Computed values

Formula	Space group	System	Theory	Remark	Result
CaScCu2Ga2	P-3m1	-	HSE06	-	N(E) within ~0.4 eV of EF 0.363 states/eV per atom
NbRh₂Pd	#123	Au_Pd defect, site fraction 1/8	LDA	-	N(E) within ~0.4 eV of EF 0.634 states/eV per atom
Ta₅B₂P	#69	V_Ta⁰ defect (9-fold site), 32-atom simulation cell	HSE06	-	N(E) within ~0.4 eV of EF 0.243 states/eV per atom
Ca₃Pt₂Rh₂Ge₄	#12	Sn_Ge defect (3-fold site), site fraction 1/12	HSE06	-	N(E) within ~0.4 eV of EF 0.311 states/eV per atom
KBa3Ru2O9	P-3m1	-	r2SCAN	not the ground state	N(E) within ~0.4 eV of EF 0.353 states/eV per atom; spin polarization around the Fermi energy 98.61 %; largest on-site spin moment 1.345 μ_B
CsPdTe	#12	V_Cs⁰ defect, 36-atom simulation cell	r2SCAN	-	N(E) within ~0.4 eV of EF 0.421 states/eV per atom
Y₉AgPd₅Cu₃	#8	two solute atoms far from each other	WC	-	N(E) within ~0.4 eV of EF 0.709 states/eV per atom
TaMo₃S₇Te	#156	Ta_Mo⁰ defect (site 3 of 3), 36-atom simulation cell	HSE06	-	N(E) within ~0.4 eV of EF 0.251 states/eV per atom
Ti₃Ru₂	#123	-	PBEsol	-	N(E) within ~0.4 eV of EF 0.599 states/eV per atom
Nb₈Fe₂PdSb₄	#5	Hf_Nb defect, site fraction 1/16	optB88-vdW	-	N(E) within ~0.4 eV of EF 0.763 states/eV per atom
CoAl6Si2	P31m	neutral Al vacancy (12-fold site), 27-atom cell	vdW-DF2	-	N(E) within ~0.4 eV of EF 0.331 states/eV per atom
Sr₂LaRh₄Sb₃	#21	-	HSE06	-	N(E) within ~0.4 eV of EF 0.469 states/eV per atom